DFT results

methylated amorphous SiO2 with 2.8 Si-CH3/nm² and 1.4 OH/nm² (model of SiOCH), Ge2H6 adsorbed, 1.45 nm² cell by transition-state theory on rev-vdW-DF2//r2SCAN+rVV10 (remark: not checked against measurements; one patch of a glass that a learned potential made; the slab may have a lower form) => Arrhenius activation energy for molecular desorption (250 °C) 0.31 eV, log10 of the first-order rate constant for molecular desorption in s⁻¹ at 150 °C 12.0, log10 of the first-order rate constant for molecular desorption in s⁻¹ at 250 °C 12.8
pristine Ru(0001), HfCl4 adsorbed on a full inhibitor layer of acetylacetone (enol) (bound by Hacac → C5H7O2* + ½ H2; 2.5 per nm²), less one molecule per cell,, 1.57 nm² cell by transition-state theory on rev-vdW-DF2//r2SCAN+rVV10 (remark: not checked against measurements; with estimated vibrations) => Arrhenius activation energy for molecular desorption (250 °C) 1.22 eV, log10 of the first-order rate constant for molecular desorption in s⁻¹ at 150 °C 3.0, log10 of the first-order rate constant for molecular desorption in s⁻¹ at 250 °C 5.8, log10 of the first-order rate constant for molecular desorption in s⁻¹ at 350 °C 7.7
amorphous Si3N4 film surface with NH2 and NH site densities of 4.3 and 4.3 nm⁻², respectively, tetrakis(tert-butoxo)hafnium adsorbed, 2.33 nm² cell by transition-state theory on r2SCAN+rVV10 (remark: not checked against measurements; one patch of a glass that a learned potential made; the slab has a lower form) => Arrhenius activation energy for molecular desorption (250 °C) 1.40 eV, log10 of the pre-exponential factor for molecular desorption in s⁻¹ at 250 °C 24.1, log10 of the first-order rate constant for molecular desorption in s⁻¹ at 150 °C 7.4, log10 of the first-order rate constant for molecular desorption in s⁻¹ at 250 °C 10.6, log10 of the first-order rate constant for molecular desorption in s⁻¹ at 350 °C 12.7
bare W(110), (ethylcyclopentadienyl)(pyrrolyl)ruthenium adsorbed, 1.13 nm² cell by transition-state theory on r2SCAN+rVV10 (remark: crowded by its periodic images; the adsorbed molecule has a nearly broken bond) => Arrhenius activation energy for molecular desorption (250 °C) 5.57 eV, log10 of the pre-exponential factor for molecular desorption in s⁻¹ at 250 °C 18.5, log10 of the first-order rate constant for molecular desorption in s⁻¹ at 150 °C -47.8, log10 of the first-order rate constant for molecular desorption in s⁻¹ at 250 °C -35.1, log10 of the first-order rate constant for molecular desorption in s⁻¹ at 350 °C -26.6, log10 of the first-order rate constant for molecular desorption in s⁻¹ at 450 °C -20.4
amorphous HfO2 surface bearing 6.7 OH groups per nm², (cyclopentadienyl)tris(dimethylamido)hafnium adsorbed on a full inhibitor layer of hexafluoroacetylacetone (enol) (bound by Hhfac + OH* → C5HO2F6* + H2O; 2.5 per nm²), 1.19 nm² cell by transition-state theory on r2SCAN+rVV10 (remark: not checked against measurements; one patch of a glass that a learned potential made; with estimated vibrations) => Arrhenius activation energy for molecular desorption (250 °C) 0.63 eV, log10 of the pre-exponential factor for molecular desorption in s⁻¹ at 250 °C 19.1, log10 of the first-order rate constant for molecular desorption in s⁻¹ at 150 °C 11.6, log10 of the first-order rate constant for molecular desorption in s⁻¹ at 250 °C 13.0
amorphous Al2O3 surface bearing 7.2 OH groups per nm², octylphosphonic acid adsorbed, 2.22 nm² cell by transition-state theory on r2SCAN+rVV10 (remark: not checked against measurements; includes a surface proton's move; one patch of a glass that a learned potential made; the slab has a lower form) => Arrhenius activation energy for molecular desorption (250 °C) 2.89 eV, log10 of the pre-exponential factor for molecular desorption in s⁻¹ at 250 °C 22.7, log10 of the first-order rate constant for molecular desorption in s⁻¹ at 150 °C -11.7, log10 of the first-order rate constant for molecular desorption in s⁻¹ at 250 °C -5.1, log10 of the first-order rate constant for molecular desorption in s⁻¹ at 350 °C -0.6, log10 of the first-order rate constant for molecular desorption in s⁻¹ at 450 °C 2.6